Computed values

HfGaAl (Imma, orthorhombic) by HISS => mean density of states in a window of roughly ±0.2 eV centred on EF 0.152 states/eV per atom
BaSc2Ag3 (P4/mmm, tetragonal) by WC => mean density of states in a window of roughly ±0.2 eV centred on EF 0.793 states/eV per atom
Mn2AlSi (P4/mmm, tetragonal) by LDA+SOC => mean density of states in a window of roughly ±0.2 eV centred on EF 1.129 states/eV per atom, maximum local spin moment 1.145 μB, magnitude of the largest atomic orbital magnetic moment 0.023 μB
Sc3Te2Se (P-3m1), -1.5% uniaxial strain along [0001] by DFT (PBEsol) => mean density of states in a window of roughly ±0.2 eV centred on EF 0.720 states/eV per atom, total energy per atom referenced to zero strain 0.809 meV/atom, longitudinal stress in uniaxial tension (+) or compression (−) -0.790 GPa
Si7C (P-4m2, tetragonal), at 5 GPa by r2SCAN meta-GGA => mean density of states in a window of roughly ±0.2 eV centred on EF 0.031 states/eV per atom
Ta3Mo5 (Im-3m) by HSE06 hybrid DFT => mean density of states in a window of roughly ±0.2 eV centred on EF 0.418 states/eV per atom
δ-Pd2Al3 (P-3m1) by r2SCAN meta-GGA => mean density of states in a window of roughly ±0.2 eV centred on EF 0.213 states/eV per atom
TiPd2Cu (I4/mmm, tetragonal) by HISS+SOC => mean density of states in a window of roughly ±0.2 eV centred on EF 0.382 states/eV per atom, Fermi velocity averaged over the Fermi surface 5.179 10⁵ m/s
Ag2ZnAsS4 (I-42m, tetragonal), on the lattice of Cu2ZnAsS4 by r2SCAN meta-GGA => mean density of states in a window of roughly ±0.2 eV centred on EF 0.272 states/eV per atom
NbPtAl2 (P4/mmm), -0.75% uniaxial strain along [001] by HSE06 hybrid DFT => mean density of states in a window of roughly ±0.2 eV centred on EF 0.356 states/eV per atom, Fermi velocity averaged over the Fermi surface 5.404 10⁵ m/s
Pt3ZnGa2 (P4/mmm, tetragonal) by DFT-LDA => mean density of states in a window of roughly ±0.2 eV centred on EF 0.305 states/eV per atom
Hf2VMo2 (R-3m, rhombohedral), +2.4% uniaxial strain along [11-20] by DFT-LDA => mean density of states in a window of roughly ±0.2 eV centred on EF 1.127 states/eV per atom
NiAs-type RhBi by r2SCAN meta-GGA => mean density of states in a window of roughly ±0.2 eV centred on EF 0.579 states/eV per atom, Fermi velocity averaged over the Fermi surface 6.677 10⁵ m/s
CoCuTi2 (Imm2) by HSE06 hybrid DFT => mean density of states in a window of roughly ±0.2 eV centred on EF 0.330 states/eV per atom, Fermi velocity averaged over the Fermi surface 2.447 10⁵ m/s
PdNb2S4Se2 (C2/m, monoclinic), +0.5% uniaxial strain along [010] by rVV10 => mean density of states in a window of roughly ±0.2 eV centred on EF 0.177 states/eV per atom, total energy per atom referenced to zero strain 0.257 meV/atom, longitudinal stress in uniaxial tension (+) or compression (−) 0.725 GPa
NbFePtPd (I-4m2, tetragonal), on the lattice of VFePtPd by LDA (VWN) => mean density of states in a window of roughly ±0.2 eV centred on EF 1.098 states/eV per atom, Fermi velocity averaged over the Fermi surface 2.540 10⁵ m/s, spin polarisation of the electronic states near the Fermi level -62.91 %, maximum local spin moment 1.898 μB
BaSrZn4 (Immm, orthorhombic) by r2SCAN meta-GGA => mean density of states in a window of roughly ±0.2 eV centred on EF 0.722 states/eV per atom
NbWSe3Te (P3m1, trigonal) by PBEsol+SOC => mean density of states in a window of roughly ±0.2 eV centred on EF 0.619 states/eV per atom
ZrIr2Ni (P4/mmm) by r²SCAN+rVV10 => mean density of states in a window of roughly ±0.2 eV centred on EF 0.720 states/eV per atom, Fermi velocity averaged over the Fermi surface 4.139 10⁵ m/s
MnFeAl2 (P4/mmm, tetragonal), +2% biaxial strain in the (100) plane by DFT-LDA => mean density of states in a window of roughly ±0.2 eV centred on EF 0.917 states/eV per atom, Fermi velocity averaged over the Fermi surface 2.505 10⁵ m/s, spin polarisation of the electronic states near the Fermi level -43.84 %, maximum local spin moment 2.048 μB
RuPt (P4/nmm, tetragonal) by SOGGA => mean density of states in a window of roughly ±0.2 eV centred on EF 0.843 states/eV per atom, Fermi velocity averaged over the Fermi surface 5.426 10⁵ m/s, Drude plasma energy ħω_p averaged over directions 7.597 eV, free-carrier plasma energy in the ab plane 8.303 eV, c-axis unscreened plasma energy 5.938 eV, directionally averaged resistivity–mean free path product 5.386 10⁻¹⁶ Ω m²
HfCo2B2 (I4/mmm, tetragonal) by r²SCAN+rVV10 => mean density of states in a window of roughly ±0.2 eV centred on EF 0.328 states/eV per atom
NbMoN (P4/nmm, tetragonal), -1% biaxial strain in the (001) plane by r²SCAN+rVV10 => mean density of states in a window of roughly ±0.2 eV centred on EF 0.275 states/eV per atom, total energy per atom referenced to zero strain 5.525 meV/atom, mean in-plane normal stress in the tension-positive convention -7.139 GPa
Mg2Ga (P63/mmc, hexagonal) by r²SCAN+rVV10 => mean density of states in a window of roughly ±0.2 eV centred on EF 0.349 states/eV per atom